| Formula | Space group | System | Functional | Remark | Result |
|---|---|---|---|---|---|
| TaC | Fm-3m | He migration by the interstitial mechanism | r2SCAN | not checked against measurements; the barrier differs much at the rougher settings that chose the path | 3D migration energy barrier Em without zero-point correction 0.67 eV; Em (3D diffusion, with ZPE) 0.64 eV |
| cubic zirconium nitride (ZrN) | Fm-3m, cubic | Br hopping between interstitial positions, at rest Br takes a site of N and pushes that atom out | RPBE on rescaled r²SCAN geometries | not checked against measurements; the small cell strains the interstitial, raising its energy; the small cell strains the saddle, raising its energy | 3D migration energy barrier Em without zero-point correction 2.47 eV; Em for 3D diffusion (incl. r2SCAN ZPE) 2.46 eV |
| tetragonal titanium trialuminide (TiAl₃) | I4/mmm, tetragonal | S hopping between interstitial positions | RPBE on rescaled r²SCAN geometries | not checked against measurements | 3D migration energy barrier Em without zero-point correction 1.03 eV; Em for 3D diffusion (incl. r2SCAN ZPE) 1.00 eV |